DFT results

## Ba2CuSi2O7 (P-421m), S substituting for O (site 1 of 3), 1 in 28
r²SCAN results
substitutional energy: 4.4 eV

## Ge1 O14 Sc4 Si3 (R-3m)
OFR2 results
calculated VBM–CBM gap: 3.7 eV

## (010)-oriented As1 Sc3 Te1 surface (P21/m), 5.9 Å thick film
DFT-LDA results
mean density of states in a window of roughly ±0.2 eV centred on E_F: 1.187 states/eV per atom

## rubidium nickel sulfide Rb2NiS2 (Immm)
HSE results
calculated minimum direct band gap: 3.079 eV

## La8As5S3 (R-3m)
HSE results
calculated VBM–CBM gap: 0.0 eV

## Cd4SnSe5 (I4/mmm), (100) surface, 6.0 Å film
r2SCAN+rVV10 results
remark: doubtful
mean density of states in a window of roughly ±0.2 eV centred on E_F: 0.267 states/eV per atom

## intermetallic NbMnRu2 (C2/m)
PBEsol+DMFT results
highest long-lived on-site d-electron moment in the paramagnetic (PM) phase: 3.479 μ_B
largest instantaneous d-shell magnetic moment: 3.671 μ_B

## ZrMnPt2, (100) film, about 8 Å thick, with Ti for the outermost Mn
GGA-PBEsol results
remark: doubtful
mean distance to the closest neighbouring atom: 2.681 angstrom
thickness t measured between outermost atomic centres: 5.970 angstrom
nearest-neighbor distance between a substituted site and the rest of the film: 2.655 angstrom

## In2 Sb2 Se3 Te3 (P1), free-standing 2D crystal, 1L nanosheet
rVV10 results
calculated VBM–CBM gap: 0.0 eV

## Hf2 S1 Se3 Te4 Zr2 (Cm)
rev-vdW-DF2 results
cell volume per atom: 27 Å^3/atom

## intermetallic Zr6Co4AgAu (I4/mmm)
HSE12s results
remark: doubtful: it includes the strain energy of another functional's geometry
energy relative to the composition-weighted average of Zr3Co2Au and Zr3Co2Ag in their P4/mmm forms: 324.7 meV per atom

## intermetallic NbW2Cu2Al4 (C2/m)
SG4 results
cell volume per atom: 14 Å^3/atom

## Mg5In (R32), (10-10) surface, 6.3 Å film
WC results
workfunction: 3.0 eV

## GaO (Immm), (100) surface, 9.8 Å film
GGA-PBEsol results
calculated VBM–CBM gap: 0.8 eV

## Nb2FeB2 (P4/mbm)
OFR2 results
ΔH_f: -0.7 eV per atom

## Hf2STe3 (P-3m1)
MACE-MPA-0+D3(BJ) (machine-learned potential) results
cell volume per atom: 27 Å^3/atom